Calculated properties

| crystal | space group | system | functional | remark | surface energy [J/m^2] |
|---|---|---|---|---|---|
| Ta-Ir-Al compound TaIrAl | P-62m | (10-10) facet, 6.4 Å film | r²SCAN | - | 2.71 |
| niobium titanium vanadium oxide Nb2TiVO8 | Imm2 | (010) facet, 10.0 Å film | r²SCAN | doubtful: a label or description may not fit the structure that was computed | 0.93 |
| Zr8N3O2 | C2/m | (110) surface, 16.5 Å film | r2SCAN+D3(BJ)-ATM | - | 2.13 |
| NbPtSi | Pnma | (001) surface, 14.7 Å film | r²SCAN | - | 2.32 |
| MgLa2 | Cmcm | (100) surface, 3.8 Å film | HSE12s | doubtful: it includes the strain energy of another functional's geometry | 0.83 |
| lead tin selenide PbSnSe2 | P4/nmm | (100) facet, 8.5 Å film | r²SCAN | doubtful: it includes the strain energy of another functional's geometry | 0.21 |
| Sr-Mg-Ag compound SrMg2Ag | Cmcm | (001) facet, 16.9 Å film | PET-OMAD-S (machine-learned potential) | - | 0.73 |
| Ir-In compound IrIn2 | I4/mcm | (101) facet, 12.8 Å film | HSEsol | doubtful: it includes the strain energy of another functional's geometry | 1.08 |
| vacancy-ordered double perovskite Rb2ZrCl6 | Fm-3m | (111) surface, 11.7 Å film | r²SCAN | - | 0.08 |
| cadmium sulfide (CdS) | R3m | (11-20) facet, 8.2 Å film | GGA-PBEsol | - | 0.40 |
| silver zinc indium sulfide Ag2ZnIn2S5 | Cm | (010) facet, 7.9 Å film | r²SCAN | - | 0.45 |
| Rb2ZrCl4Br2 (010) | C2/m | 7.2 Å film | rev-vdW-DF2 | doubtful: it includes the strain energy of another functional's geometry | 0.15 |
| Fe-Co-Pd compound Fe4Co3Pd | I41/amd | (110) facet, 4.1 Å film | EAM (force field) | - | 1.70 |
| La-Ag-Sn compound LaAg2Sn2 | I4/mmm | (100) facet, 9.0 Å film | HSE12 | doubtful: it includes the strain energy of another functional's geometry | 1.11 |
| Ni-Au-Cu compound NiAu5Cu6 | Cmmm | (010) facet, 5.8 Å film | HSE | doubtful: it includes the strain energy of another functional's geometry | 1.15 |
| beryllium cadmium tin arsenide BeCdSn2As4 | I-4 | (100) facet, 14.5 Å film | HSE | - | 0.75 |